gold in place of an tungsten atom in amorphous W64B20N16, averaged over sites by r²SCAN (remark: not checked against measurements; a learned potential made the glass) => E_sub (vs. bulk Au and bulk W) 1.78 eV
lanthanum in place of an tantalum atom in amorphous Ru37Ta37N26, averaged over sites by r²SCAN (remark: not checked against measurements; a learned potential made the glass; only 2 sites gave a value) => E_sub (vs. bulk La and bulk Ta) 1.01 eV
Rh-doped Mo(100) (one substitutional dopant, site 3.0 Å below the surface) by BEEF-vdW on rescaled rev-vdW-DF2 geometries (remark: the same calculation in rev-vdW-DF2 missed its lab check on pure metals) => Rh-for-Mo substitution energy vs. solid rhodium and molybdenum 0.59 eV, ΔE_seg (this site minus the equivalent site at 4.6 Å depth) 0.23 eV
lanthanum in place of an tantalum atom in amorphous Ta75Si25, averaged over sites by r²SCAN (remark: not checked against measurements; a learned potential made the glass) => E_sub (vs. bulk La and bulk Ta) 3.15 eV
I-doped Ru(10-11) (one substitutional dopant, site 4.4 Å below the surface) by rev-vdW-DF2 (remark: this method missed its lab check on pure metals) => substitution energy of I for Ru (I referenced to gas-phase HI minus ½ H2, Ru to solid Ru) 3.50 eV
Sc-doped Ti(0001) (one substitutional dopant, site 2.2 Å below the surface) by rev-vdW-DF2 (remark: this method missed its lab check on pure metals; magnetic, but relaxed without spin) => Sc-for-Ti substitution energy vs. solid scandium and titanium 0.33 eV, ΔE_seg (this site minus the equivalent site at 4.5 Å depth) 0.13 eV
Ir-doped W(100) (one substitutional dopant, site 3.1 Å below the surface) by rev-vdW-DF2 (remark: this method missed its lab check on pure metals) => Ir-for-W substitution energy vs. solid iridium and tungsten 0.90 eV, ΔE_seg (this site minus the equivalent site at 4.6 Å depth) 0.43 eV
Ag in place of one Si atom 4.6 Å below the Si/Ti-terminated C54-TiSi2(131) surface, axes a < b < c by r2SCAN+rVV10 on rescaled rev-vdW-DF2 geometries (remark: the same calculation in rev-vdW-DF2 missed its lab check on pure metals) => Ag-for-Si substitution energy vs. solid silver and silicon 2.42 eV
Ru in place of one Si atom 0.4 Å below the Sc-terminated ScSi(010) surface, axes c < a < b by BEEF-vdW on rescaled rev-vdW-DF2 geometries (remark: the same calculation in rev-vdW-DF2 missed its lab check on pure metals) => Ru-for-Si substitution energy vs. solid ruthenium and silicon 1.09 eV
B on Nb's site in amorphous NbN, mean over sites by RPBE on r2SCAN geometries (remark: not checked against measurements; a learned potential made the glass) => E_sub (vs. bulk B and bulk Nb) 2.08 eV
Sc_Ti defect 4.0 Å beneath the Al-terminated (110) surface of Al3Ti by rev-vdW-DF2 (remark: this method missed its lab check on pure metals) => Sc-for-Ti substitution energy vs. solid scandium and titanium 0.14 eV
As in place of one Si atom 3.8 Å below the Co/Si-terminated CoSi2(110) surface by RPBE on rescaled rev-vdW-DF2 geometries (remark: the same calculation in rev-vdW-DF2 missed its lab check on pure metals) => substitution energy of As for Si (As referenced to gas-phase AsH3 minus 3/2 H2, Si to solid Si) 0.47 eV
substitutional Nb on one Si site 4.5 Å below the Si-terminated IrSi(011) surface, indexed with b < a < c by r2SCAN+rVV10 on rescaled rev-vdW-DF2 geometries (remark: the same calculation in rev-vdW-DF2 missed its lab check on pure metals; a whole plane shifted sideways, so it may depend on the slab's size) => Nb-for-Si substitution energy vs. solid niobium and silicon 1.16 eV
Ti in place of one Si atom in the top plane of the Si/Ti-terminated TiSi(210) surface, axis convention b < c < a by r2SCAN+rVV10 on rescaled rev-vdW-DF2 geometries (remark: the same calculation in rev-vdW-DF2 missed its lab check on pure metals) => Ti-for-Si substitution energy vs. solid titanium and silicon 2.80 eV, ΔE_seg (this site minus the equivalent site at 5.0 Å depth) -0.06 eV
one Zn_N substitutional defect at 4.8 Å depth under the ε-TaN(10-11) surface with N termination by rev-vdW-DF2 (remark: this method missed its lab check on pure metals) => substitution energy E_sub, Zn on N site, μ_Zn = μ(bulk Zn), μ_N = μ(NH3, gas) − 3/2 μ(H2) 7.44 eV
vanadium in place of an palladium atom in amorphous Pd80Si20, averaged over sites by r²SCAN (remark: not checked against measurements; a learned potential made the glass) => E_sub (vs. bulk V and bulk Pd) 0.26 eV
Rh occupying a single Si vacancy 3.5 Å below the δ-Ni2Si(100) surface with Ni termination, indexed with b < a < c by r2SCAN+rVV10 on rescaled rev-vdW-DF2 geometries (remark: the same calculation in rev-vdW-DF2 missed its lab check on pure metals; the clean slab may be magnetic) => Rh-for-Si substitution energy vs. solid rhodium and silicon 2.75 eV
Sb in place of one Si atom 5.1 Å below the Si/Ti-terminated Ti5Si3(0001) surface by RPBE on rescaled rev-vdW-DF2 geometries (remark: the same calculation in rev-vdW-DF2 missed its lab check on pure metals) => substitution energy of Sb for Si (Sb referenced to gas-phase SbH3 minus 3/2 H2, Si to solid Si) 0.06 eV
Pd in place of one Rh atom in the top plane of the Rh(110) surface by r2SCAN+rVV10 on rescaled rev-vdW-DF2 geometries (remark: the same calculation in rev-vdW-DF2 missed its lab check on pure metals) => Pd-for-Rh substitution energy vs. solid palladium and rhodium -0.33 eV, ΔE_seg (this site minus the equivalent site at 5.2 Å depth) -0.63 eV
phosphorus in place of an tantalum atom in amorphous Ru50Ta50, averaged over sites by PBEsol on r2SCAN geometries (remark: not checked against measurements; a learned potential made the glass; only 2 sites gave a value) => E_sub (vs. bulk P and bulk Ta) -0.17 eV
bismuth in place of an tungsten atom in amorphous W4N, averaged over sites by r²SCAN (remark: not checked against measurements; a learned potential made the glass) => E_sub (vs. bulk Bi and bulk W) 2.73 eV
H in place of one Ni atom 4.0 Å below the ferromagnetic Ni(111) surface, H sits at the side of the vacancy, whose formation is included by RPBE on rescaled rev-vdW-DF2 geometries (remark: the same calculation in rev-vdW-DF2 missed its lab check on pure metals) => E_f(H_Ni) with μ_H = ½ E(H2, g) and μ_Ni from ferromagnetic bulk Ni 1.41 eV
substitutional As on one Si site 0.4 Å below the Si-terminated ZrSi2(021) surface, setting with b > a > c by RPBE on rescaled rev-vdW-DF2 geometries (remark: the same calculation in rev-vdW-DF2 missed its lab check on pure metals) => substitution energy of As for Si (As referenced to gas-phase AsH3 minus 3/2 H2, Si to solid Si) -1.44 eV, ΔE_seg (this site minus the equivalent site at 5.3 Å depth) -0.99 eV
In substituting for one Si atom at a depth of 5.0 Å in Ni/Si-terminated NiSi(010), indexed with b < a < c by rev-vdW-DF2 (remark: this method missed its lab check on pure metals) => substitution energy of In for Si (In referenced to gas-phase InH3 minus 3/2 H2, Si to solid Si) -0.70 eV